First-principles data

Q: What does HSE06 on r2SCAN geometries give for Si_C at the C core of the basal-plane 90° Shockley partial dislocation in SiC in P63mc (4H polytype, Burgers vector 1/3⟨1-100⟩, line along ⟨11-20⟩, glide plane (0001), core structure: glide set, with the double-period reconstruction, one defect per 12.3 Å of line) (remark: the same calculation in r2SCAN missed its lab check in Si)?
A: The binding energy to the dislocation (positive if they attract, charge 0) is 3.05 eV and the binding energy to the dislocation (positive if they attract, charge +1) is 3.59 eV.

Q: What does HSE06 on r2SCAN geometries give for Hf substituting for Si at an undissociated 60° dislocation in Si in Fd-3m (Burgers vector 1/2⟨110⟩, line along ⟨110⟩, glide plane (111), core structure: glide set, with a 5/7 ring and its core atoms paired along the line, one defect per 15.4 Å of line) (remark: the same calculation in r2SCAN missed its lab check)?
A: The binding energy to the dislocation (positive if they attract, charge 0) is 1.48 eV.